Relaxed structures from a DFT study of these cases:
- an N vacancy with added F near the interface of h-BN on monolayer WSe2
- an N vacancy near the interface of h-BN on monolayer WSe2

They can include metastable forms and reference structures, such as a clean host or a free molecule. Learned potentials proposed many of the starting structures, and made any amorphous part.

A periodic cell (B84N84Se32W16), relaxed in r2SCAN+rVV10:
216
Lattice="13.1978 0 0 0 11.4296 0 0 0 16.7688" pbc="T T T"
Se 2.307 1.385 1.565
Se 5.606 1.382 1.565
Se 8.906 1.386 1.565
Se 12.204 1.382 1.565
Se 0.653 4.245 1.565
Se 3.954 4.241 1.565
Se 7.252 4.245 1.565
Se 10.553 4.241 1.565
Se 2.306 7.097 1.565
Se 5.607 7.1 1.565
Se 8.905 7.097 1.565
Se 12.206 7.1 1.565
Se 0.654 9.956 1.565
Se 3.952 9.959 1.565
Se 7.253 9.956 1.565
Se 10.551 9.959 1.565
W 0.658 0.431 3.23
W 3.956 0.433 3.23
W 7.257 0.431 3.23
W 10.555 0.433 3.23
W 2.304 3.291 3.23
W 5.604 3.288 3.23
W 8.903 3.291 3.23
W 12.203 3.288 3.23
W 0.656 6.148 3.23
W 3.958 6.146 3.23
W 7.255 6.148 3.23
W 10.556 6.146 3.23
W 2.305 9.003 3.23
W 5.604 9.005 3.23
W 8.904 9.003 3.23
W 12.203 9.005 3.23
Se 2.307 1.385 4.896
Se 5.606 1.382 4.895
Se 8.906 1.386 4.896
Se 12.204 1.382 4.895
Se 0.653 4.245 4.895
Se 3.954 4.241 4.895
Se 7.252 4.245 4.895
Se 10.553 4.241 4.895
Se 2.306 7.097 4.895
Se 5.607 7.1 4.896
Se 8.905 7.097 4.895
Se 12.206 7.1 4.896
Se 0.654 9.956 4.895
Se 3.952 9.959 4.895
Se 7.253 9.956 4.895
Se 10.551 9.959 4.895
B 2.325 0.139 8.339
B 8.924 0.139 8.339
N 3.739 0.411 8.329
N 10.338 0.411 8.329
B 4.211 1.772 8.341
B 10.81 1.772 8.341
N 3.268 2.86 8.337
N 9.867 2.86 8.337
B 3.74 4.221 8.338
B 10.338 4.221 8.338
N 5.154 4.493 8.343
N 11.753 4.493 8.343
B 1.383 5.036 8.342
B 7.981 5.036 8.342
N 2.796 5.309 8.337
N 9.395 5.309 8.337
B 5.624 5.853 8.339
B 12.223 5.853 8.339
N 0.44 6.125 8.329
N 7.039 6.125 8.329
B 0.911 7.486 8.341
B 7.51 7.486 8.341
N 6.567 8.575 8.337
N 13.166 8.575 8.337
B 0.44 9.935 8.338
B 7.039 9.935 8.338
N 1.855 10.208 8.343
N 8.453 10.208 8.343
B 4.682 10.751 8.342
B 11.281 10.751 8.342
N 6.096 11.024 8.337
N 12.695 11.024 8.337
B 6.567 0.955 8.351
B 13.166 0.955 8.351
N 1.382 1.227 8.351
N 7.98 1.227 8.351
N 5.625 2.044 8.361
N 12.223 2.044 8.361
B 1.853 2.587 8.351
B 8.452 2.587 8.351
B 6.096 3.404 8.358
B 12.695 3.404 8.358
N 0.912 3.676 8.363
N 7.511 3.676 8.363
B 3.267 6.67 8.351
B 9.866 6.67 8.351
N 4.681 6.942 8.351
N 11.28 6.942 8.351
N 2.325 7.759 8.361
N 8.924 7.759 8.361
B 5.153 8.302 8.351
B 11.752 8.302 8.351
B 2.797 9.119 8.358
B 9.396 9.119 8.358
N 4.211 9.39 8.363
N 10.81 9.39 8.363
N 2.323 0.143 11.614
N 8.921 0.143 11.614
B 3.737 0.415 11.614
B 10.336 0.415 11.614
N 6.565 0.959 11.614
N 13.164 0.959 11.614
B 1.38 1.231 11.614
B 7.979 1.231 11.615
N 4.208 1.776 11.615
N 10.807 1.776 11.614
B 5.622 2.048 11.615
B 12.221 2.048 11.614
N 1.851 2.592 11.615
N 8.45 2.592 11.615
B 3.265 2.864 11.615
B 9.864 2.864 11.614
N 6.093 3.408 11.615
N 12.692 3.408 11.615
B 0.908 3.681 11.615
B 7.507 3.681 11.615
N 3.737 4.225 11.615
N 10.336 4.225 11.615
B 5.151 4.497 11.615
B 11.75 4.497 11.615
N 1.38 5.041 11.615
N 7.979 5.041 11.615
B 2.794 5.313 11.615
B 9.393 5.313 11.615
N 5.622 5.857 11.615
N 12.221 5.857 11.615
B 0.437 6.13 11.615
B 7.036 6.13 11.615
N 3.265 6.674 11.614
N 9.864 6.674 11.615
B 4.679 6.946 11.615
B 11.278 6.946 11.615
N 0.908 7.49 11.614
N 7.507 7.49 11.615
B 2.322 7.763 11.615
B 8.921 7.763 11.615
N 5.151 8.307 11.615
N 11.75 8.307 11.614
B 6.565 8.579 11.614
B 13.164 8.579 11.614
N 2.794 9.123 11.615
N 9.393 9.123 11.614
B 4.208 9.395 11.615
B 10.807 9.395 11.614
N 0.437 9.94 11.614
N 7.036 9.94 11.614
B 1.851 10.212 11.614
B 8.45 10.212 11.614
N 4.679 10.756 11.615
N 11.278 10.756 11.614
B 6.093 11.028 11.614
B 12.692 11.028 11.614
B 2.323 0.138 14.89
B 8.922 0.138 14.89
N 3.738 0.41 14.9
N 10.337 0.41 14.9
B 6.565 0.955 14.878
B 13.164 0.955 14.878
N 1.38 1.226 14.878
N 7.979 1.226 14.878
B 4.209 1.771 14.888
B 10.808 1.771 14.888
N 5.623 2.044 14.868
N 12.222 2.044 14.868
B 1.852 2.587 14.878
B 8.451 2.587 14.878
N 3.266 2.859 14.892
N 9.865 2.859 14.892
B 6.095 3.404 14.871
B 12.694 3.404 14.871
N 0.91 3.675 14.866
N 7.509 3.675 14.866
B 3.738 4.22 14.891
B 10.337 4.22 14.891
N 5.152 4.492 14.886
N 11.751 4.492 14.886
B 1.381 5.036 14.887
B 7.98 5.036 14.887
N 2.794 5.309 14.892
N 9.393 5.309 14.892
B 5.623 5.853 14.89
B 12.222 5.853 14.89
N 0.438 6.125 14.9
N 7.037 6.125 14.9
B 3.265 6.67 14.878
B 9.864 6.67 14.878
N 4.679 6.941 14.878
N 11.278 6.941 14.878
B 0.91 7.486 14.888
B 7.509 7.486 14.888
N 2.323 7.759 14.868
N 8.922 7.759 14.868
B 5.151 8.302 14.878
B 11.75 8.302 14.878
N 6.565 8.574 14.892
N 13.164 8.574 14.892
B 2.795 9.118 14.871
B 9.394 9.118 14.871
N 4.209 9.39 14.866
N 10.808 9.39 14.866
B 0.438 9.935 14.891
B 7.037 9.935 14.891
N 1.853 10.207 14.886
N 8.452 10.207 14.886
B 4.68 10.75 14.887
B 11.279 10.75 14.887
N 6.094 11.023 14.892
N 12.693 11.023 14.892
